First-principles data

Q: What does hybrid DFT (HSE06) give for the complex formed by a germanium dopant on a gallium site and a manganese dopant on a gallium site in wurtzite GaN (lowest-energy configuration for each charge state) (remark: not checked against measurements)?
A: The relaxation volume (charge +1, Fermi level at the valence band top) is 0.5 Å³, the relaxation volume (charge +1, Fermi level at the conduction band bottom) is 6.6 Å³, the slope of the formation energy with tensile biaxial strain in the (001) plane (charge +1, Fermi level at the valence band top) is -96 meV/%, the slope of the formation energy with tensile strain under uniaxial stress along [100] (charge +1, Fermi level at the valence band top, minimum over orientations) is -40 meV/% and the slope of the formation energy with tensile strain under uniaxial stress along [100] (charge +1, Fermi level at the valence band top, maximum over orientations) is -24 meV/%.